* CuZn2Al (Pmmn): optB86b-vdW enthalpy of formation -0.1 eV atom⁻¹
* Sr₂Sc₂O₅ (C2/m, no. 12), at a pressure of 5 GPa: PBEsol static relative permittivity 15